Computed values

Q: What does r2SCAN+rVV10 give for a Cl atom (bonded to H, and to Ti of the surface) of intact adsorbed HCl on bare C54-TiSi2(001) (coverage 0.64 per nm²) (remark: the thin slab distorts; the surface is metastable, as it has a lower form; at best metastable, as a reacted form is lower)?
A: The d(Cl–H) is 1.29 angstrom, the d(Cl–Ti_surf) is 2.65 angstrom and the vertical distance above the highest heavy atom of the adsorbate-free surface is 2.6 angstrom.